Within r2SCAN+rVV10, the etch step (*O)2SiF2 + FNO(g) → (*O)SiF3 + *ONO (FNO breaking the Si-O back bond; once the site has reacted with 1 HF) on α-cristobalite SiO2(101) with 4.9 single silanols per nm² (1.63 nm² cell) (remark: this method missed its lab check on barriers; a lower path may exist) is found to have an activation barrier relative to the adsorbed reactants of 0.60 eV, a ΔETS vs. isolated reactants of 0.07 eV and an Ea,rev of 0.33 eV.
Within r2SCAN+rVV10, the etch step (*Si)3SiBr + HF(g) → (*Si)2SiBrF + *SiH (HF breaking the Si-Si back bond) on slab of Si(111) whose top-layer atoms are each capped with one H (supercell cross-section 1.15 nm²) (remark: this method missed its lab check on barriers; other bonds change too) is found to have an activation barrier relative to the adsorbed reactants of 2.05 eV, a ΔETS vs. isolated reactants of 1.82 eV and an Ea,rev of 1.98 eV.
The reaction Ru(tmm)(CO)3 → Ru(CO)3* + tmm* (Ru(tmm)(CO)3 = tricarbonyl(trimethylenemethane)ruthenium) on native-oxide model for ruthenium consisting of a disordered RuO₂ layer on Ru(0001) with 3.8 OH per square nanometre (simulation cell cross-section 1.57 nm²) was studied in rev-vdW-DF2//r2SCAN+rVV10 (remark: r2SCAN+rVV10 missed its lab check on barriers; includes a change of the surface's moments; its electronic state is in doubt; one patch of a glass that a learned potential made; the adsorbed molecule has a nearly broken bond), where its activation energy from the adsorbed state equals 1.76 eV.
Within HSE06-D3(BJ)//r2SCAN+rVV10, the reaction PH3(g) → PH2* + H* (dissociative adsorption) at the two atoms of one dimer (bare Si and bare Si) on clean Si₀.₇₅Ge₀.₂₅(001)-(2×1) with ain-plane = a_Si (ε = −1.0%) (periodic surface cell, 2.36 nm²) (remark: r2SCAN+rVV10 missed its lab check on barriers; one random arrangement of the alloy) is found to have an activation barrier relative to the adsorbed state of 0.97 eV, an energy of the transition state above the separated reactants of -0.56 eV and an Ea,rev of 1.80 eV.
Within HSE06-D3(BJ)//r2SCAN+rVV10, the reaction AsH3(g) + H* → AsH2* + H2(g) (exchange with a surface group; the two bonds swap partners) at a surface Ge atom next to Ge on hydrogen-terminated Si(001)-2×1 surface (periodic surface cell, 2.36 nm²) (remark: not checked against measurements) is found to have an activation barrier relative to the adsorbed state of 1.96 eV, an energy of the transition state above the separated reactants of 1.66 eV, a reverse barrier from the adsorbed products of 2.30 eV and an overall reaction barrier, maximum energy rise from any state to a subsequent state, including product desorption of 1.96 eV.
Within RPBE//r2SCAN+rVV10, the etch step (*N)2(*NH)SiBr + H2O(g) → (*N)2SiBr(OH)···*NH2 (H2O adding across the Si-N back bond (to *NH)) on (0001) surface of β-Si₃N₄ terminated by NH₂ (6.0 nm⁻²) and NH (6.0 nm⁻²) (supercell cross-section 1.50 nm²) (remark: r2SCAN+rVV10 missed its lab check on barriers; a lower path may exist) is found to have an activation barrier relative to the adsorbed reactants of 2.28 eV and a ΔETS vs. isolated reactants of 2.23 eV.
Within r2SCAN+rVV10, the reaction Si-N + H2O → Si-OH + H-N of one molecule with one Si-N bond in SiBCN (amorphous, 8 at% H, model formula Si₂₈B₂₄N₅₄C₈H₁₀) (typical-bond average, N = 3) (remark: barely checked against measurements; the glass is a bond-switching model; this glass's gap and easiest reactions may be those of defects; probably about 0.2 eV too low, to judge by coupled cluster on molecules; many such bonds gave no path; at some sites the attacked bond doesn't fully break; at some sites it includes the molecule's move from another atom, where it may react more easily) is found to have an activation energy relative to the molecule's lowest-energy state next to the bond of 1.57 eV.
Within RPBE//r2SCAN+rVV10, the reaction TaCl5 → TaCl4* + Cl* (dissociative adsorption) on Ir(111) surface, no adsorbates or surface termination groups (periodic surface cell, 1.02 nm²) (remark: r2SCAN+rVV10 missed its lab check on barriers) is found to have an activation barrier relative to the adsorbed state of 0.21 eV, an energy of the transition state above the separated reactants of 0.19 eV and an Ea,rev of 0.30 eV.
The reaction MoO2Cl2 → MoO2Cl* + Cl* on pristine NiAl(110) (simulation cell cross-section 0.92 nm²) was studied in optB88-vdW//r2SCAN+rVV10 (remark: r2SCAN+rVV10 missed its lab check on barriers; a higher saddle may lie on the way; a structure isn't fully relaxed), where its activation energy from the adsorbed state equals 0.21 eV.
Within rev-vdW-DF2//r2SCAN+rVV10, the reaction O-H* + O-Ta(NMe2)4* → (O)2Ta(NMe2)3* + HNMe2 (later ligand exchange; following O-H* + Ta(NMe2)5 → O-Ta(NMe2)4* + HNMe2; the grafted Ta is bonded to two O of the surface) on a-InGaZnO₄ with 6.9 OH/nm² (periodic surface cell, 1.16 nm²) (remark: r2SCAN+rVV10 missed its lab check on barriers; a higher saddle may lie on the way; one patch of a glass that a learned potential made) is found to have a forward reaction barrier, Ea,fwd of 0.96 eV, a reverse barrier from the adsorbed products of 0.37 eV and an overall reaction barrier, maximum energy rise from any state to a subsequent state, including product desorption of 1.45 eV.
Within RPBE//r2SCAN+rVV10, the reaction Bi (adatom) + As (top layer) → Bi (top layer) + As (adatom) (an adatom's exchange into the top layer) on clean GaAs (110) (periodic surface cell, 1.35 nm²) (remark: not checked against measurements; a lower path may exist) is found to have a forward reaction barrier, Ea,fwd of 1.39 eV and an Ea,rev of 0.61 eV.
Within r2SCAN+rVV10, the etch step *CuF + *F → CuF2(g) (the Cu is an adatom, and takes F from the terrace) on Cu(100) with 1.0 F/nm² on the terrace (1.01 nm^2 surface supercell) (remark: not checked against measurements; a higher saddle may lie on the way) is found to have a ΔE‡ of 0.25 eV and a reverse barrier from the adsorbed products of 0.37 eV.
The reaction HfCp2Cl2 → HfC10H10Cl* + Cl* (HfCp2Cl2 = dichlorobis(cyclopentadienyl)hafnium) on a-Ta₂O₅ (4.7 OH/nm²) (simulation cell cross-section 1.27 nm²) was studied in HSE06-D3(BJ)//r2SCAN+rVV10 (remark: r2SCAN+rVV10 missed its lab check on barriers; one patch of a glass that a learned potential made; the slab has a lower form), where its activation energy from the adsorbed state equals 0.79 eV and its saddle-point energy relative to the isolated reactants equals -0.95 eV.
Within HSE06-D3(BJ)//r2SCAN+rVV10, the reaction O-H* + SiH3(NiPr2) → O-SiH3* + HNiPr2 (first ligand exchange) on hydroxylated alpha-Al₂O₃ (0001) surface with 15.3 bridging OH groups per square nanometre (periodic surface cell, 1.37 nm²) (remark: r2SCAN+rVV10 missed its lab check on barriers) is found to have an activation barrier relative to the adsorbed state of 0.98 eV, an energy of the transition state above the separated reactants of 0.22 eV, a reverse barrier from the adsorbed products of 1.56 eV and an overall reaction barrier, maximum energy rise from any state to a subsequent state, including product desorption of 0.98 eV.
Within PBE0-D3(BJ) on r2SCAN+rVV10 geometries, the reaction Si-O + H2O → Si-OH + H-O of one molecule with one Si-O bond in Na₂Si₂O₅ (amorphous) (one site chosen for a low-lying TS, bond length 1.57 Å, attacked Si neighbors: 4 O, leaving O neighbors: 1 Si + 3 Na, angles to the bond: 119°, 119°, 120°) (remark: barely checked against measurements; a learned potential made the glass; other bonds change too; probably about 0.2 eV too low, to judge by coupled cluster on molecules; the search is unsure in glasses with a metal; includes the molecule's move from another atom, where it may react more easily; the attacked bond doesn't fully break) is found to have an activation energy relative to the molecule's lowest-energy state next to the bond of 1.19 eV.
The etch step (*Ge)3GeCl + HCl(g) → (*Ge)2GeCl2 + *GeH (HCl breaking the Ge-Ge back bond) on Ge(111), with one Cl on each top Ge atom (1.25 nm² cell) was studied in ωB97M-V//r2SCAN+rVV10 (remark: r2SCAN+rVV10 missed its lab check on barriers), where its activation barrier relative to the adsorbed state equals 2.83 eV, its ΔETS (relative to the separated reactants) equals 2.69 eV, its reverse reaction barrier equals 1.59 eV and its overall barrier height, max(Ej − Ei) for state j after state i equals 2.83 eV.
Within r2SCAN+rVV10, the etch step CCl4(g) → CCl3 (near the surface, with no covalent bond to it) + Cl (on 2 Hf), where the CCl3 is held as a cation (CCl4 breaking its C-Cl bond) on clean monoclinic HfO₂(001) surface (1.06 nm^2 surface supercell) (remark: not checked against measurements; the surface is metastable, as it has a lower form) is found to have an activation barrier relative to the adsorbed state of 0.53 eV, a ΔETS (relative to the separated reactants) of -0.16 eV and an overall barrier height, max(Ej − Ei) for state j after state i of 0.53 eV.
The reaction SiMe2(NMe2)2 → C6H17N2Si* + H* (by C-H scission, with the H going to the surface's N; SiMe2(NMe2)2 = bis(dimethylamino)dimethylsilane) on pristine TiN(100) (simulation cell cross-section 1.16 nm²) was studied in RPBE//r2SCAN+rVV10 (remark: r2SCAN+rVV10 missed its lab check on barriers), where its activation energy from the adsorbed state equals 1.07 eV and its saddle-point energy relative to the isolated reactants equals 1.97 eV.
The reaction O-H* + MoOCl4 → O-MoCl4(OH)* on amorphous WO₃ with 4.1 OH/nm² (model of the native oxide on W) (simulation cell cross-section 1.46 nm²) was studied in ωB97M-V//r2SCAN+rVV10 (remark: r2SCAN+rVV10 missed its lab check on barriers; one patch of a glass that a learned potential made; other bonds change too; the saddle may be that of another motion), where its activation energy from the adsorbed state equals 1.27 eV and its saddle-point energy relative to the isolated reactants equals 0.24 eV.
The reaction RuCp2 → Ru(C5H5)* + C5H5* (RuCp2 = bis(cyclopentadienyl)ruthenium) on Mo (110), bare (simulation cell cross-section 1.12 nm²) was studied in optB88-vdW//r2SCAN+rVV10 (remark: r2SCAN+rVV10 missed its lab check on barriers; a higher saddle may lie on the way; crowded by its periodic images; the adsorbed molecule has a nearly broken bond), where its activation energy from the adsorbed state equals 1.01 eV.
Within RPBE//r2SCAN+rVV10, the reaction Ga(C2H5)3(g) → Ga(C2H5)2* + C2H5* (dissociative adsorption; Ga(C2H5)2 goes to the N rest atom and C2H5 to the Al adatom) at an adatom and the nearest rest atom (bare Al and bare N) on clean AlN(000-1)-2×2 with Al adatoms (1.00 nm² cell) (remark: r2SCAN+rVV10 missed its lab check on barriers) is found to have an activation barrier relative to the adsorbed state of 0.06 eV, an energy of the transition state above the separated reactants of -1.13 eV and an Ea,rev of 1.22 eV.
The ligand transfer O* + NbF5 → O-NbF4* + F*, which hands F to a top Ti atom (originally bonded to 5 O) on bare rutile TiO2(110) (1.15 nm² cell) was studied in ωB97M-V//r2SCAN+rVV10 (remark: not checked against measurements; a higher saddle may lie on the way; sensitive to the slab's thickness), where its activation barrier relative to the adsorbed state equals 0.01 eV, its ΔETS (relative to the separated reactants) equals -2.04 eV, its reverse reaction barrier equals 0.11 eV and its overall barrier height, max(Ej − Ei) for state j after state i equals 0.01 eV.
The reaction Hf(OtBu)4 → C16H35HfO4* + H* (by C-H scission; Hf(OtBu)4 = tetrakis(tert-butoxo)hafnium) on W (110), bare (simulation cell cross-section 1.48 nm²) was studied in RPBE//r2SCAN+rVV10 (remark: r2SCAN+rVV10 missed its lab check on barriers), where its activation energy from the adsorbed state equals 0.51 eV and its saddle-point energy relative to the isolated reactants equals 2.23 eV.
Within r2SCAN+rVV10, the reaction N2(g) → N2* (addition to dangling bonds; one N atom bonds to each site) at an atom of a step's edge and a top atom bonded to it (bare Si and bare C) on H-precovered 4H-SiC(000-1) surface with bilayer steps, bare only where the reaction needs open sites (periodic surface cell, 2.62 nm²) (remark: this method missed its lab check on barriers) is found to have an activation barrier relative to the adsorbed state of 1.13 eV, an energy of the transition state above the separated reactants of 0.96 eV, an Ea,rev of 0.11 eV and an overall kinetic barrier (largest cumulative energy climb between any state and a later one) of 1.13 eV.
Within r2SCAN+rVV10, the reaction Ga(CH3)3(g) + H* → Ga(CH3)2* + CH4(g) (exchange with a surface group; the molecule's C atom bonds to the surface group's H atom, and the rest of the molecule stays on the surface) at a surface P atom on In₀.₅Ga₀.₅P(001) 2×2 surface under H coverage (one hydrogen atom per dimer, 1.28 nm² surface cell) (remark: not checked against measurements; one random arrangement of the alloy) is found to have an activation barrier relative to the adsorbed state of 0.98 eV, an energy of the transition state above the separated reactants of -0.01 eV, a reverse barrier from the adsorbed products of 1.28 eV and an overall reaction barrier, maximum energy rise from any state to a subsequent state, including product desorption of 0.98 eV.
The reaction O-H* + MoOF4 → O-MoOF3* + HF on amorphous MoO₃ with an OH density of 4.1 nm⁻², as a model of native Mo oxide (simulation cell cross-section 1.46 nm²) was studied in HSE06-D3(BJ)//r2SCAN+rVV10 (remark: r2SCAN+rVV10 missed its lab check on barriers; a lower path may exist; from a constrained structure, not a true saddle; one patch of a glass that a learned potential made), where its activation energy from the adsorbed state equals 0.69 eV and its saddle-point energy relative to the isolated reactants equals -0.16 eV.